Simulation summary

r2SCAN+U predicts that MgVO₃ (Cmcm, #63) (remark: the magnetic order is undecided) has a largest atomic moment of 0.72 μB, a magnetisation of 0.00 T and a lead of parallel spins over the best other order of 0.0 meV per magnetic atom.

an optimally tuned hybrid with spin-orbit coupling predicts that CdAs2O6 (P-31m) has a calculated band gap of 5.03 eV.

the Boltzmann equation for a metal (on r2SCAN's electron-phonon coupling, with PBEsol's spin-orbit correction) gives BiZr₂O₂ (I4/mmm, #139) a mean free path of electrons at 300 K in r2SCAN, with any correction for spin-orbit coupling of 5.8 nm, a phonon-limited resistivity at 300 K in r2SCAN, with any correction for spin-orbit coupling of 50.66 μΩ cm, a resistivity at 300 K of a square wire 8 nm wide in r2SCAN, with any correction for spin-orbit coupling of 57.2 μΩ cm, a Drude lifetime of the electrons at 300 K in r2SCAN, with any correction for spin-orbit coupling of 12.0 fs, a ratio of the highest to the lowest resistivity by direction of 3.40 and a phonon-limited resistivity at 300 K along the best direction of 38.74 μΩ cm.

Meep, on r2SCAN+rVV10 gives Hg3Se2S (Cc) a wire-grid extinction ratio at 365 nm of 14.2 dB and a wire-grid transmittance at 365 nm of 69 %.

Boltzmann equation in r2SCAN, with Zn's mass set to 24.3 predicts that α-Zn₃V₂O₈ (temperature: 300, mass of: Zn, mass: 24.3) has a share of the lattice thermal conductivity that is tunnelling between modes at 300 K by the Boltzmann equation in r2SCAN, with one element's mass changed of 16.74 %, a share of the heat-carrying phonons' scattering that is by four-phonon collisions at 300 K by the Boltzmann equation in r2SCAN, with one element's mass changed of 8.3 %, a free path beyond which half of the heat is carried at 300 K by the Boltzmann equation in r2SCAN, with one element's mass changed of 23.8 nm, a lattice thermal conductivity along a at 300 K by the Boltzmann equation in r2SCAN, with one element's mass changed of 3.89 W/(m K), a lattice thermal conductivity along b at 300 K by the Boltzmann equation in r2SCAN, with one element's mass changed of 3.91 W/(m K) and a lattice thermal conductivity along c at 300 K by the Boltzmann equation in r2SCAN, with one element's mass changed of 5.37 W/(m K).

r2SCAN, from the optical spectrum gives Sc₅SiSe₄ (I4/m, #87) a plasma energy of the free electrons of 4.08 eV.

strained cells' levels (r2SCAN, without spin-orbit coupling) predicts that CaSn₂O₃ (Pnma, #62) has a holes' deformation potential of 1.2 eV.

r2SCAN gives a Sc₃P₂S(103) slab (Immm, #71) a surface energy of 0.78 J/m².